Within EAM (force field), cubic Mo2WTa(110) in Fm-3m (6.7 Å thick) is found to have a surface energy σ of 2.29 J/m^2.

Within PET-MAD-S 1.6 (machine-learned potential), rhombohedral Zn2SeTe(11-20) in R3m (8.4 Å thick) is found to have a surface energy σ of 0.34 J/m^2.

The (110) surface of NiAg2Al5 in Pmm2 (4.7 Å film) was studied in EAM (force field), where its surface energy σ equals 1.04 J/m^2.

Within DFT-PBEsol, rock salt InN(110) (8.2 Å thick) is found to have a surface energy σ of 1.71 J/m^2.

Within DFT-PBEsol, the (10-10) surface of Be2GaTi3 in P-3m1 (7.3 Å film) is found to have a surface energy σ of 2.21 J/m^2.

The (11-20) surface of Si4C in R3m (5.2 Å film) was studied in DFT (LDA) (remark: doubtful: it includes the strain energy of another functional's geometry), where its surface energy σ equals 1.18 J/m^2.

body-centered cubic W(111) (10.9 Å thick) was studied in EAM (force field), where its surface energy σ equals 2.96 J/m^2. When W (Im-3m) is measured, the mean surface energy is 2.9 J/m² (crystal-vapour).

triclinic TaScO4(010) in P-1 (15.3 Å thick) was studied in MACE-MPA-0 (machine-learned potential), where its surface energy σ equals 1.62 J/m^2.

Within DFT-PBE, orthorhombic MnCd2S3(010) in Imm2 (18.1 Å thick) (remark: doubtful: it includes the strain energy of another functional's geometry) is found to have a surface energy σ of 0.37 J/m^2.

The (001) surface of rock-salt TiN in Fm-3m (6.3 Å film) was studied in PET-OMat-S (machine-learned potential), where its surface energy σ equals 1.09 J/m^2.

orthorhombic VTiSi2(100) in Immm (6.8 Å thick) was studied in DFT-PBEsol, where its surface energy σ equals 2.06 J/m^2.

Within PET-OMAD-S (machine-learned potential), cubic Ga2RuLi(110) in Fm-3m (6.4 Å thick) is found to have a surface energy σ of 1.12 J/m^2.

Within DFT (LDA), the (100) surface of D022-TiGa3 in I4/mmm (3.8 Å film) (remark: doubtful: it includes the strain energy of another functional's geometry) is found to have a surface energy σ of 1.72 J/m^2.

tetragonal Fe2LaGe2(101) in I4/mmm (3.8 Å thick) was studied in DFT-PBE (remark: doubtful), where its surface energy σ equals 1.47 J/m^2.

The (100) surface of In3GaTe4 in I-42m (4.1 Å film) was studied in DFT-PBEsol, where its surface energy σ equals 0.26 J/m^2.

Within DFT (r2SCAN), the (11-20) surface of LaTiAl4 in P6/mmm (4.5 Å film) is found to have a surface energy σ of 1.24 J/m^2.